- Cl_Sc defect 4.9 Å beneath the Al/Sc-terminated (111) surface of Al3Sc, structural relaxation displaces chlorine from the site: RPBE on rescaled rev-vdW-DF2 geometries (remark: the same calculation in rev-vdW-DF2 missed its lab check on pure metals) reaction energy for substituting Cl for Sc, consuming HCl(g) and yielding ½ H2(g) and Sc(s) 4.54 eV
- amorphous Si2N2O with surface coverages of 1.7 nm⁻² for NH2, 3.4 nm⁻² for OH and 3.4 nm⁻² for NH, reaction O-[C3H9Si]* + MoCl5 → O-MoCl4* + [C3H9Si]Cl at a full inhibitor layer of (dimethylamino)trimethylsilane (bound by SiMe3(NMe2) + H* → SiC3H9* + C2H7N; 2.5 per nm²), less one molecule per cell,, slab cell with a surface area of 1.18 nm²: r2SCAN+rVV10 (remark: one patch of a glass that a learned potential made; the slab has a lower form) d_TS(Si–Cl), reacting atoms 3.40 Å, d_TS(Mo–O), reacting atoms 2.23 Å, d_TS(Si–O), reacting atoms 2.22 Å, d_TS(Mo–Cl), reacting atoms 2.31 Å
- the aqueous reaction HF + SiF2(OH)2 → H2O + SiF3(OH), undissociated molecules at 1 mol/L in pure water, no explicit solvent: ωB97M-V/SMD//B3LYP-D4 (remark: checked against only a few measurements; the continuum hydrates HF too weakly) reaction free energy at 25 °C -19.9 kJ mol⁻¹, electronic energy of reaction -29.2 kJ mol⁻¹
- low-density a-InGaZnO4 (ρ = 5.53 g/cm³), Zn atom (bonded to 5 O; to 4 O without the defect; 3.93 Å from the defect) at interstitial H (charge +1; as a hydroxyl; nearest metals Zn at 2.5 Å, In at 2.6 Å, In at 2.6 Å, In at 2.7 Å and Ga at 2.9 Å): DFT (r2SCAN) (remark: not checked against measurements; a learned potential made the glass; without the cell's charged background, about 0.2 eV higher per unit of positive charge; with the core hole its sign may differ) initial-state contribution to the Zn 1s binding energy shift from the average over Zn atoms in the defect-free film 0.06 eV, initial-state Zn 1s core-level binding energy shift relative to the same atom in the defect-free structure -0.09 eV